Computed values

At the r2SCAN on HSE06 geometries level, a pair made of hafnium at the lanthanum position and strontium at the lanthanum position in A-type lanthanum(III) oxide (charge +1, spin 1/2, about C1 symmetry, nucleus: La with 8 O at 2.34 to 2.86 Å, 2.81 Å from the atom with the most spin) (remark: a lower, rearranged state exists; the isotropic part lacks core polarization) shows a ¹³⁹La isotropic hyperfine coupling constant of -15.0 MHz and an axial component T of the ¹³⁹La A-tensor (A∥ = a_iso + 2T) of -1.23 MHz.